Calculated properties

[r²SCAN] BaAg2MnS4 (space group I222) (remark: without LO-TO splitting): maximum zone-center phonon frequency (no LO-TO splitting) = 346 cm-1
[r²SCAN] V6C5 (space group P3_112, #151), at 300 K: median heat-carrier MFP = 140 nm, thermal-conductivity-weighted median phonon group velocity = 5.0 km/s, median lifetime of the phonons responsible for heat conduction = 34 ps